Co2PS3 (space group P2_1)
functional: DFT (r2SCAN)
incompressibility: 135 GPa